Task: estimate the r2SCAN+U result for the lithium cadmium molybdenum fluoride Li2CdMoF8 in #12.
Answer: magnetization M 0.17 μB per atom

Task: estimate the r²SCAN result for the Nb-Fe compound NbFe5 in #216.
Answer: ε′(633 nm) -2.0 and Im(ε) at 633 nm 33

Task: estimate the r2SCAN+U result for the radium yttrium cobalt oxide Ra2YCo3O7 in #10.
Answer: transport spin polarization Pt 38 %

Q: What does r²SCAN give for Rh4La2Ge3Sb in #115?
A: The La 5d PDOS per atom integrated over occupied states is 2.1, the occupied La 5d band center relative to the Fermi level is -2.70 eV, the La 4f PDOS per atom integrated over occupied states is 0.2, the occupied La 4f band center relative to the Fermi level is -1.91 eV, the Rh 4d PDOS per atom integrated over occupied states is 8.4 and the occupied Rh 4d band center relative to the Fermi level is -2.79 eV.

Q: What does r²SCAN give for the Zr-Fe-Sn compound ZrFe4Sn in #216?
A: The shear modulus is 55.9 GPa, the Young's modulus E is 145 GPa, the Poisson's ratio σ is 0.30, the D_calc is 8.00 g/cm3, the bulk modulus −V(∂P/∂V) is 120 GPa and the AU is 1.0.

Q: What does r²SCAN give for the Sc-Zr-Zn compound Sc3ZrZn8 in #156?
A: The product of resistivity and electron mean free path along the least favourable axis is 17.8 ×10⁻¹⁶ Ω m² and the transport spin polarization Pt is -27 %.

Q: What does r²SCAN give for Cu3TiP4O16 in #6?
A: The O 2p PDOS per atom integrated over occupied states is 5.0 and the O 2p-band center vs. VBM (occupied states) is -3.55 eV.

Task: estimate the r²SCAN result for Rb2TeO4 in #12.
Answer: average volume per atom 20.9 Å^3/atom